DFT results

r2SCAN shifted to the HSE06 gap with spin–orbit coupling gives Bi2MgHfO6 (R3) an E$_{onset}$ (direct absorption, α = 1/μm) of 3.87 eV, a calculated offset of the absorption onset above the band gap of 0.07 eV, an E$_{onset}$ (direct absorption, α = 10/μm) of 3.94 eV, a direct contribution to the absorption coefficient at 589 nm of 0.00 per μm and a η$_{max}$ of an ideal 0.5 μm thick solar cell (direct transitions only) of 0.1 %.
r2SCAN+rVV10 shifted to the HSE06 gap predicts that C6H6O4 (P21/m) has an E$_{onset}$ (direct absorption, α = 1/μm) of 5.91 eV, a calculated offset of the absorption onset above the band gap of 0.16 eV, an E$_{onset}$ (direct absorption, α = 10/μm) of 6.59 eV, a direct contribution to the absorption coefficient at 589 nm of 0.00 per μm and a η$_{max}$ of an ideal 0.5 μm thick solar cell (direct transitions only) of 0.0 %.
r2SCAN+rVV10 shifted to the HSE06 gap gives tetragonal Fr$_{2}$CaCl$_{4}$ (I4/mmm) an E$_{onset}$ (direct absorption, α = 1/μm) of 6.25 eV, a calculated offset of the absorption onset above the band gap of 0.10 eV, an E$_{onset}$ (direct absorption, α = 10/μm) of 7.10 eV, a direct contribution to the absorption coefficient at 589 nm of 0.00 per μm and a η$_{max}$ of an ideal 0.5 μm thick solar cell (direct transitions only) of 0.0 %.
r2SCAN shifted to the HSE06 gap gives tetragonal LiAgCu$_{2}$Cl$_{4}$ (I$\bar{4}$2m) an E$_{onset}$ (direct absorption, α = 1/μm) of 2.87 eV, a calculated offset of the absorption onset above the band gap of 0.03 eV, an E$_{onset}$ (direct absorption, α = 10/μm) of 4.99 eV, a direct contribution to the absorption coefficient at 589 nm of 0.00 per μm and a η$_{max}$ of an ideal 0.5 μm thick solar cell (direct transitions only) of 5.8 %.
r2SCAN shifted to the HSE06 gap predicts that rhombohedral MgGa$_{2}$SnO$_{6}$ (R3) has an E$_{onset}$ (direct absorption, α = 1/μm) of 4.51 eV, a calculated offset of the absorption onset above the band gap of 0.21 eV, an E$_{onset}$ (direct absorption, α = 10/μm) of 5.25 eV, a direct contribution to the absorption coefficient at 589 nm of 0.00 per μm and a η$_{max}$ of an ideal 0.5 μm thick solar cell (direct transitions only) of 0.0 %.
r2SCAN shifted to the HSE06 gap predicts that triclinic Rb$_{2}$B$_{4}$O$_{5}$(OH)$_{4}$·H$_{2}$O (P$\bar{1}$) has an E$_{onset}$ (direct absorption, α = 1/μm) of 7.42 eV, a calculated offset of the absorption onset above the band gap of 0.47 eV, an E$_{onset}$ (direct absorption, α = 10/μm) of 9.01 eV, a direct contribution to the absorption coefficient at 589 nm of 0.00 per μm and a η$_{max}$ of an ideal 0.5 μm thick solar cell (direct transitions only) of 0.0 %.
r2SCAN+rVV10 shifted to the HSE06 gap predicts that trigonal KPbTbBr$_{6}$ (P$\bar{3}$1c) (remark: 4f levels left out) has an E$_{onset}$ (direct absorption, α = 1/μm) of 5.15 eV, a calculated offset of the absorption onset above the band gap of 0.14 eV, an E$_{onset}$ (direct absorption, α = 10/μm) of 5.15 eV, a direct contribution to the absorption coefficient at 589 nm of 0.00 per μm and a η$_{max}$ of an ideal 0.5 μm thick solar cell (direct transitions only) of 0.0 %.
r2SCAN+U shifted to the HSE06 gap gives orthorhombic Na$_{2}$Co(PO$_{4}$)F (Pbcn) an E$_{onset}$ (direct absorption, α = 1/μm) of 4.96 eV, a calculated offset of the absorption onset above the band gap of 0.09 eV, an E$_{onset}$ (direct absorption, α = 10/μm) of 6.79 eV, a direct contribution to the absorption coefficient at 589 nm of 0.00 per μm and a η$_{max}$ of an ideal 0.5 μm thick solar cell (direct transitions only) of 0.0 %.
r2SCAN+U shifted to the HSE06 gap gives Na2ZnU2(C2O4)6·4H2O (P-1, no. 2) an E$_{onset}$ (direct absorption, α = 1/μm) of 4.06 eV, a calculated offset of the absorption onset above the band gap of 0.73 eV, an E$_{onset}$ (direct absorption, α = 10/μm) of 5.50 eV, a direct contribution to the absorption coefficient at 589 nm of 0.00 per μm and a η$_{max}$ of an ideal 0.5 μm thick solar cell (direct transitions only) of 0.6 %.
r2SCAN+U shifted to the HSE06 gap gives trigonal NiGeF$_{6}$ (P$\bar{3}$1c) an E$_{onset}$ (direct absorption, α = 1/μm) of 6.51 eV, a calculated offset of the absorption onset above the band gap of 0.17 eV, an E$_{onset}$ (direct absorption, α = 10/μm) of 7.81 eV, a direct contribution to the absorption coefficient at 589 nm of 0.00 per μm and a η$_{max}$ of an ideal 0.5 μm thick solar cell (direct transitions only) of 0.0 %.
r2SCAN+rVV10 shifted to the HSE06 gap predicts that C9H14N2O2 (P21) has an E$_{onset}$ (direct absorption, α = 1/μm) of 5.99 eV, a calculated offset of the absorption onset above the band gap of 0.06 eV, an E$_{onset}$ (direct absorption, α = 10/μm) of 6.12 eV, a direct contribution to the absorption coefficient at 589 nm of 0.00 per μm and a η$_{max}$ of an ideal 0.5 μm thick solar cell (direct transitions only) of 0.0 %.
r2SCAN+rVV10 shifted to the HSE06 gap predicts that C13H12ClN3O3S (P-1) has an E$_{onset}$ (direct absorption, α = 1/μm) of 4.18 eV, a calculated offset of the absorption onset above the band gap of 0.02 eV, an E$_{onset}$ (direct absorption, α = 10/μm) of 4.23 eV, a direct contribution to the absorption coefficient at 589 nm of 0.00 per μm and a η$_{max}$ of an ideal 0.5 μm thick solar cell (direct transitions only) of 0.0 %.
r2SCAN+rVV10 shifted to the HSE06 gap gives monoclinic C$_{6}$H$_{14}$Cl$_{2}$N$_{2}$O$_{2}$Pt (Pc) an E$_{onset}$ (direct absorption, α = 1/μm) of 4.51 eV, a calculated offset of the absorption onset above the band gap of 0.08 eV, an E$_{onset}$ (direct absorption, α = 10/μm) of 4.83 eV, a direct contribution to the absorption coefficient at 589 nm of 0.00 per μm and a η$_{max}$ of an ideal 0.5 μm thick solar cell (direct transitions only) of 0.0 %.
r2SCAN shifted to the HSE06 gap gives monoclinic YAgW$_{2}$O$_{8}$ (P2/c) an E$_{onset}$ (direct absorption, α = 1/μm) of 3.55 eV, a calculated offset of the absorption onset above the band gap of 0.26 eV, an E$_{onset}$ (direct absorption, α = 10/μm) of 3.78 eV, a direct contribution to the absorption coefficient at 589 nm of 0.00 per μm and a η$_{max}$ of an ideal 0.5 μm thick solar cell (direct transitions only) of 1.0 %.
r2SCAN+rVV10 shifted to the HSE06 gap gives monoclinic C$_{12}$H$_{10}$HgSe$_{2}$ (P2$_{1}$/c) an E$_{onset}$ (direct absorption, α = 1/μm) of 3.22 eV, a calculated offset of the absorption onset above the band gap of 0.25 eV, an E$_{onset}$ (direct absorption, α = 10/μm) of 3.27 eV, a direct contribution to the absorption coefficient at 589 nm of 0.00 per μm and a η$_{max}$ of an ideal 0.5 μm thick solar cell (direct transitions only) of 2.5 %.
r2SCAN+rVV10 shifted to the HSE06 gap gives C9H8OS (P212121) an E$_{onset}$ (direct absorption, α = 1/μm) of 4.14 eV, a calculated offset of the absorption onset above the band gap of 0.03 eV, an E$_{onset}$ (direct absorption, α = 10/μm) of 4.20 eV, a direct contribution to the absorption coefficient at 589 nm of 0.00 per μm and a η$_{max}$ of an ideal 0.5 μm thick solar cell (direct transitions only) of 0.0 %.
r2SCAN shifted to the HSE06 gap predicts that triclinic Al$_{11}$O$_{15}$N (P1) has an E$_{onset}$ (direct absorption, α = 1/μm) of 6.27 eV, a calculated offset of the absorption onset above the band gap of 0.31 eV, an E$_{onset}$ (direct absorption, α = 10/μm) of 8.05 eV, a direct contribution to the absorption coefficient at 589 nm of 0.00 per μm and a η$_{max}$ of an ideal 0.5 μm thick solar cell (direct transitions only) of 0.0 %.
r2SCAN shifted to the HSE06 gap gives CaZrO3 (R-3c) an E$_{onset}$ (direct absorption, α = 1/μm) of 5.78 eV, a calculated offset of the absorption onset above the band gap of 0.27 eV, an E$_{onset}$ (direct absorption, α = 10/μm) of 5.99 eV, a direct contribution to the absorption coefficient at 589 nm of 0.00 per μm and a η$_{max}$ of an ideal 0.5 μm thick solar cell (direct transitions only) of 0.0 %.
r2SCAN+U+rVV10 shifted to the HSE06 gap gives CoAlCl6 (C2) an E$_{onset}$ (direct absorption, α = 1/μm) of 3.57 eV, a calculated offset of the absorption onset above the band gap of 0.16 eV, an E$_{onset}$ (direct absorption, α = 10/μm) of 3.68 eV, a direct contribution to the absorption coefficient at 589 nm of 0.00 per μm and a η$_{max}$ of an ideal 0.5 μm thick solar cell (direct transitions only) of 1.0 %.
r2SCAN+U shifted to the HSE06 gap predicts that tetragonal Fr$_{4}$Mn$_{3}$F$_{10}$ (I4/mmm) has an E$_{onset}$ (direct absorption, α = 1/μm) of 6.49 eV, a calculated offset of the absorption onset above the band gap of 1.34 eV, an E$_{onset}$ (direct absorption, α = 10/μm) of 7.48 eV, a direct contribution to the absorption coefficient at 589 nm of 0.00 per μm and a η$_{max}$ of an ideal 0.5 μm thick solar cell (direct transitions only) of 0.0 %.
r2SCAN+U+rVV10 shifted to the HSE06 gap gives triclinic CsPb$_{2}$CrBr$_{8}$ (P$\bar{1}$) an E$_{onset}$ (direct absorption, α = 1/μm) of 3.12 eV, a calculated offset of the absorption onset above the band gap of 0.15 eV, an E$_{onset}$ (direct absorption, α = 10/μm) of 3.58 eV, a direct contribution to the absorption coefficient at 589 nm of 0.00 per μm and a η$_{max}$ of an ideal 0.5 μm thick solar cell (direct transitions only) of 3.3 %.
r2SCAN+rVV10 shifted to the HSE06 gap gives triclinic C$_{15}$H$_{14}$BrNO (P$\bar{1}$) an E$_{onset}$ (direct absorption, α = 1/μm) of 4.62 eV, a calculated offset of the absorption onset above the band gap of 0.15 eV, an E$_{onset}$ (direct absorption, α = 10/μm) of 4.68 eV, a direct contribution to the absorption coefficient at 589 nm of 0.00 per μm and a η$_{max}$ of an ideal 0.5 μm thick solar cell (direct transitions only) of 0.0 %.
r2SCAN shifted to the HSE06 gap predicts that tetragonal BaSr$_{2}$F$_{6}$ (I4/mmm) has an E$_{onset}$ (direct absorption, α = 1/μm) of 8.83 eV, a calculated offset of the absorption onset above the band gap of 0.17 eV, an E$_{onset}$ (direct absorption, α = 10/μm) of 9.83 eV, a direct contribution to the absorption coefficient at 589 nm of 0.00 per μm and a η$_{max}$ of an ideal 0.5 μm thick solar cell (direct transitions only) of 0.0 %.
r2SCAN+rVV10 shifted to the HSE06 gap gives BaSrS2 (P4/nmm) an E$_{onset}$ (direct absorption, α = 1/μm) of 3.30 eV, a calculated offset of the absorption onset above the band gap of 0.13 eV, an E$_{onset}$ (direct absorption, α = 10/μm) of 3.79 eV, a direct contribution to the absorption coefficient at 589 nm of 0.00 per μm and a η$_{max}$ of an ideal 0.5 μm thick solar cell (direct transitions only) of 2.2 %.